Formula, Space group, Case, Functional, Work function [eV]
orthorhombic SmGdCrNiSi4(010) slab, Pmmn, -, DFT-r2SCAN, 4.0
Mo4CH2, Pbam, (111) surface, DFT-r2SCAN, 4.4
tetragonal TiMo2Mn2Ru4Zn2Sb(102) slab, I4/mmm, -, DFT-r2SCAN, 4.2
tetragonal Sc3Co4Pd2In3(001) slab, I4/mmm, another cut, DFT-r2SCAN, 4.0
Mn4Ir3Al, I-4m2, (116) surface, DFT-r2SCAN, 4.6
Ca2Ru3Ir2B4, Fmmm, (010) surface, DFT-r2SCAN, 2.3
hexagonal Sc2BiTe(10-12) slab, P63/mmc, -, DFT-r2SCAN, 3.0
Mn2AlGe, I4/mmm, (112) surface, DFT-r2SCAN, 4.4